- non-crystalline SiO$_{2}$ with 4.1 surface OH groups per square nanometer, reaction O-H* + WF6 → O-WF5* + HF at a full inhibitor layer of bis(dimethylamino)dimethylsilane (bound by SiMe2(NMe2)2 + H* → SiC4H12N* + C2H7N; 2.1 per nm²), 1.45 nm² supercell, gas pressure 10 Pa: transition-state theory on r²SCAN+rVV10 (remark: not checked against measurements; one patch of a glass that a learned potential made; the slab has a lower form; with estimated vibrations) Arrhenius activation energy of the reaction from the adsorbed state (400 °C) 0.97 eV, log10 of the prefactor of the reaction from the adsorbed state in s⁻¹ (400 °C) 10.5, log10 of the rate constant of the reaction from the adsorbed state in s⁻¹ (400 °C) 3.3, log10 of the reverse rate constant in s⁻¹ (400 °C) 7.5, log10 of the reaction probability per collision (400 °C) -10.0
- Ge (No. 227), tensile loading in the [221] direction, uniaxial stress state: DFT (r2SCAN) shortest Ge-Ge distance (among the unstrained crystal's neighbours, at the highest stress) 2.47 Å, longest Ge-Ge distance (among the unstrained crystal's neighbours, at the highest stress) 2.80 Å
- SiH(NMe2)3 adsorbed on β-Si3N4(0001) with 6.0 NH2 and 6.0 NH per nm², coverage 0.67 × 10¹⁴ cm⁻², molecular state: r²SCAN+rVV10 deformation energy of the surface 0.02 eV, deformation energy of the adsorbate 0.20 eV, interaction energy of the deformed adsorbate and surface -0.93 eV, nonlocal dispersion term of the adsorption energy -0.52 eV
- wet-etch step in which aqueous HF and H$_{3}$O⁺ together break the Si-O bond of SiH$_{2}$(OSiH$_{3}$)-OSiH$_{3}$ (a cluster representing HSQ), 3 extra explicit H2O, [preassociated etchant] = 1 M, associative mechanism: LC-ωPBE-D3(BJ)/SMD//B3LYP-D4 (remark: this method missed its lab check; the change with temperature is unreliable) log10 of the Eyring rate per bond in s⁻¹ (80 °C, 1 mol/L of preassociated etchant) 1.4
- zinc-blende BP (No. 216), antimony on the phosphorus site (Sb$_\text{P}$), each chemical potential set to the energy per atom of the pure element: hybrid DFT (HSE06) (remark: not checked against measurements) formation energy with Fermi level in mid gap 2.57 eV, most stable charge with Fermi level in mid gap 0.00 e, formation energy with Fermi level at valence band top (charge 0) 2.57 eV
- sphalerite-type Al$_{0.67}$Sc$_{0.33}$N with La occupying 4.17% of the cation sublattice, no applied stress, one SQS realization with cell contents Al$_{30}$Sc$_{16}$La$_{2}$N$_{48}$: DFT (LDA) (remark: not checked against measurements) energy relative to the wurtzite phase 122.1 meV per formula unit
- decomposition of adsorbed Co(CH$_{2}$CHCH$_{2}$)(CO)$_{3}$ to adsorbed Co(CO)$_{3}$ and adsorbed CH$_{2}$CHCH$_{2}$ on Al/Co-terminated CoAl(110): r²SCAN+rVV10//rev-vdW-DF2 (remark: this method puts whole depositions too far uphill; the slab's lower magnetic state isn't used) reaction energy (each species adsorbed separately) -3.22 eV
- GaN(10-10), with one OH on each top Ga and one H on each top N, etch step *Ga + *OH + HF(g) + HF(g) → *Ga-F + HF(g) + H2O(g) (HF turning OH into H2O, with a second HF as the proton's relay), 0.99 nm² cell: RPBE//r²SCAN+rVV10 (remark: not checked against measurements) reaction energy (from the separated reactants to the separated products) -0.32 eV, reaction energy (from the separated reactants to the adsorbed products, before desorption) -0.47 eV, desorption energy of both gaseous products 0.15 eV
- CH$_{3}$CH$_{2}$CH adsorbed on the Si-terminated (10$\bar{1}$1) surface of hexagonal MoSi$_{2}$: rev-vdW-DF2 net Bader charge on the adsorbate -1.17 e, work function change on adsorption (one adsorbate per 1.07 nm²) -0.41 eV, highest harmonic wavenumber of the adsorbate 3008 cm-1
- the Σ53 (6-41)[11-2] symmetric tilt grain boundary in fcc Al: LAK + Landauer transport (remark: the same calculation in r2SCAN missed its lab check) specific resistance 0.399 fΩ m², mean electron reflection probability 35.2 %, Landauer conductance per area 0.8826 ×10¹⁵ S/m²
- gas-phase ion-pair formation e⁻ + MoOCl(NEt2) → MoO(NEt2)⁺ (rearranged) + Cl⁻ + e⁻: B2GP-PLYP-D3(BJ)//ωB97X-D3(BJ) (remark: not checked against measurements; a ground state's spin is unsure) thermochemical threshold energy at 0 K 7.59 eV
- adlayer of IrCp on Si-terminated IrSi(011) (axes b < a < c), lateral cell area: 1.57 nm²: r²SCAN+rVV10//rev-vdW-DF2 (remark: not checked against measurements; a forced packing, past saturation) mean formation energy per adsorbate (5.1 per nm², against Ir(s), CH4(g) and H2(g)) 6.72 eV
- reaction HCl* → Cl* + H* on Al/Sc-terminated Al3Sc(111) precovered with 8.6 Cl per nm², lateral cell area: 1.16 nm²: r²SCAN+rVV10//rev-vdW-DF2 (remark: the same calculation in rev-vdW-DF2 missed its lab check on clean surfaces' barriers; the clean surface's value is doubtful; it binds differently on the clean surface) energy of the transition state less that on the clean surface, both relative to the gas 0.45 eV
- amorphous In-Zn oxide (In:Zn = 1:1), O atom (neighbours Zn at 1.96 Å (which has 4 O), Zn at 2.08 Å (4 O), In at 2.19 Å (6 O), In at 2.30 Å (4 O); 3.78 Å from the defect) at an O vacancy (charge +1; the missing O was bonded to 1 In and 2 Zn; nearest metals Zn at 1.8 Å, In at 2.0 Å, Zn at 2.3 Å, Zn at 3.4 Å and Zn at 3.5 Å): LAK on r²SCAN geometries (remark: not checked against measurements; a learned potential made the glass; this form is never the stable one in HSE06) isotropic ¹⁷O hyperfine coupling -31.8 MHz, principal ¹⁷O hyperfine value (smallest in size) -22.3 MHz, principal ¹⁷O hyperfine value (middle in size) -22.7 MHz, principal ¹⁷O hyperfine value (largest in size) -50.5 MHz
- Si0.5Ge0.5(100)-(2×1), with one H on each dimer atom, after adsorbing 0.8 O per nm², 1.23 nm² cell: r²SCAN+rVV10 (remark: a rebuilt layer, which a real surface needn't reach; one random arrangement of the alloy) number of broken back bonds in the cell 1
- gaseous GaCl(NMe3), name: chloro(trimethylamine)gallium: PBE0-D3(BJ)//ωB97X-D3(BJ) (remark: not checked against measurements; more diffuse functions might bind the anion more; the ion is at best metastable) anion vertical detachment energy 0.12 eV